Simulation summary

CuTeF6 (C2/c); r2SCAN; electron density of states mass 7.4 m_e; effective density of conduction states at 300 K 5e+20 per cm³; distance to the next conduction band of its spin 2.95 eV; hole mass 2.6 m_e; hole density of states mass 4.2 m_e; effective density of valence states at 300 K 2.1e+20 per cm³
Cs3Ac3PaS8 (R-3m); r²SCAN+rVV10; electron density of states mass 0.52 m_e; effective density of conduction states at 300 K 9.4e+18 per cm³; distance to the next conduction band of its spin 0.30 eV; distance to the conduction bottom of the other spin 0.07 eV; hole density of states mass 9.5 m_e; effective density of valence states at 300 K 7.3e+20 per cm³
GaH3Li (P21/c, monoclinic); r2SCAN; electron density of states mass 1.5 m_e; effective density of conduction states at 300 K 4.6e+19 per cm³; distance to the next conduction band 0.00 eV; hole mass 1.1 m_e; hole density of states mass 1.3 m_e; effective density of valence states at 300 K 3.7e+19 per cm³
Li3Se6Sn2U (C2/m, monoclinic); r2SCAN; electron density of states mass 6.3 m_e; effective density of conduction states at 300 K 4e+20 per cm³; distance to the next conduction band of its spin 0.01 eV; hole mass 0.78 m_e; hole density of states mass 1.4 m_e; effective density of valence states at 300 K 4.3e+19 per cm³
KHS3 (P21); r2SCAN; electron density of states mass 1.8 m_e; effective density of conduction states at 300 K 6e+19 per cm³; distance to the next conduction band 0.33 eV; hole mass 1.8 m_e; hole density of states mass 2.6 m_e; effective density of valence states at 300 K 1e+20 per cm³
ordered Hf0.75Ti0.25S2 (R-3m, rhombohedral); r²SCAN+rVV10; electron density of states mass 1.4 m_e; effective density of conduction states at 300 K 4.3e+19 per cm³; distance to the next conduction band 0.00 eV; hole mass 0.73 m_e; hole density of states mass 3.3 m_e; effective density of valence states at 300 K 1.5e+20 per cm³
K2YGaCl6 (R3); r²SCAN+rVV10; electron density of states mass 3.2 m_e; effective density of conduction states at 300 K 1.5e+20 per cm³; distance to the next conduction band 0.20 eV; hole mass 1.6 m_e; hole density of states mass 1.8 m_e; effective density of valence states at 300 K 6.2e+19 per cm³
BaO3Sn2 (C2, monoclinic); r2SCAN; electron density of states mass 2.8 m_e; effective density of conduction states at 300 K 1.2e+20 per cm³; distance to the next conduction band 0.63 eV; hole mass 2.7 m_e; hole density of states mass 5.9 m_e; effective density of valence states at 300 K 3.6e+20 per cm³
Ca2ZrTiSi2O10 (P-1); r2SCAN; electron density of states mass 11 m_e; effective density of conduction states at 300 K 8.9e+20 per cm³; distance to the next conduction band 0.33 eV; hole mass 3.5 m_e; hole density of states mass 5.2 m_e; effective density of valence states at 300 K 3e+20 per cm³
BaTiO3 (barium metatitanate) (C2221, orthorhombic); r2SCAN; electron density of states mass 0.87 m_e; effective density of conduction states at 300 K 2.1e+19 per cm³; distance to the next conduction band 0.16 eV; hole mass 2.6 m_e; hole density of states mass 2.3 m_e; effective density of valence states at 300 K 8.9e+19 per cm³
Na2Cu2Si4O11·2H2O (P-1, triclinic); r2SCAN; electron density of states mass 21 m_e; effective density of conduction states at 300 K 2.5e+21 per cm³; distance to the next conduction band of its spin 0.11 eV; hole mass 17 m_e; hole density of states mass 16 m_e; effective density of valence states at 300 K 1.5e+21 per cm³
C11H11F5O3S (P-1); r²SCAN+rVV10; electron density of states mass 12 m_e; effective density of conduction states at 300 K 1.1e+21 per cm³; distance to the next conduction band 0.01 eV; hole mass 6.8 m_e; hole density of states mass 7.5 m_e; effective density of valence states at 300 K 5.2e+20 per cm³
CaS2 (calcium disulphide) (I4/mcm, tetragonal); r2SCAN; electron density of states mass 2.6 m_e; effective density of conduction states at 300 K 1.1e+20 per cm³; distance to the next conduction band 0.36 eV; hole mass 0.48 m_e; hole density of states mass 0.60 m_e; effective density of valence states at 300 K 1.2e+19 per cm³
Ga4MnO8 (C2/m, monoclinic); r²SCAN+U; electron density of states mass 9.7 m_e; effective density of conduction states at 300 K 7.6e+20 per cm³; distance to the next conduction band of its spin 0.94 eV; distance to the conduction bottom of the other spin 0.89 eV; hole mass 5.6 m_e; hole density of states mass 7.4 m_e
Ba2LaO6Sb (C2/m, monoclinic); r2SCAN; electron density of states mass 0.65 m_e; effective density of conduction states at 300 K 1.3e+19 per cm³; distance to the next conduction band 1.11 eV; hole mass 4.8 m_e; hole density of states mass 12 m_e; effective density of valence states at 300 K 1e+21 per cm³
Ba4InNbO8 (Cmmm, orthorhombic); r2SCAN; electron density of states mass 1.4 m_e; effective density of conduction states at 300 K 4.2e+19 per cm³; distance to the next conduction band 0.28 eV; hole mass 2.3 m_e; hole density of states mass 2.4 m_e; effective density of valence states at 300 K 9.5e+19 per cm³